| Crystal | Symmetry | Theory | Result |
|---|---|---|---|
| ThAu2P2 | P-3m1, #164 | r²SCAN | calculated least direct gap 0.74 eV; calculated band gap with spin-orbit coupling 0.36 eV |
| Ta4Co5 | I4/mmm, #139 | r²SCAN | log moment slope with log volume 1.50; hydrostatic bulk modulus 217 GPa |